Calculated properties

Calculations on cubic Mn2FePb in #216 with r2SCAN+rVV10 (remark: not the ground state) yield a density of states N(E) averaged over approximately EF ± 0.2 eV of 1.124 states/eV per atom, a mean Fermi velocity ⟨vF⟩ of 2.443 10⁵ m/s, a spin polarization P close to the Fermi level of -69.18 % and a largest atomic spin magnetic moment of 3.847 μ_B.
With SCAN+rVV10, we obtain for tetragonal ZrIn2Ga in #139 a density of states N(E) averaged over approximately EF ± 0.2 eV of 0.278 states/eV per atom and a mean Fermi velocity ⟨vF⟩ of 7.825 10⁵ m/s.